DFT results

* atomic Br adsorbed on fluorinated monoclinic HfO2(-111), with 18.3 F per nm², coverage of 0.76 nm⁻²: RPBE-D3//r2SCAN+rVV10 (remark: not checked against measurements; the surface is metastable, as it has a lower form; a bond of the surface opens) adsorption energy (negative if bound) -0.16 eV, energy of adsorption from half an isolated Br2 molecule 0.96 eV
* gaseous Br2, name: bromine: r2SCAN-D4//ωB97X-D3(BJ) (remark: not checked against measurements) VEA 1.49 eV, electron affinity E(optimized neutral) − E(optimized anion) 2.79 eV, anion vertical detachment energy 3.80 eV
* elemental ruthenium (Ru) [P63/mmc], freestanding (10-10) thin film (t = 0.47 nm), slab of 4 atomic layers cleaved to leave Ru 0.78 Å above the underlying plane on each face: PBEsol + non-self-consistent spin-orbit coupling on rescaled r2SCAN geometries Fermi-level DOS per atom 1.39 states/(eV atom)
* Mo3Al [Pm-3n], freestanding (100) thin film (t = 0.43 nm), 3-layer slab, Al/Mo-terminated on both sides: r2SCAN (remark: magnetic here, unlike the bulk, perhaps spuriously) relaxed d_1,2 (top layer = 1) 1.172 Å, relaxed d_2,3 (top layer = 1) 1.172 Å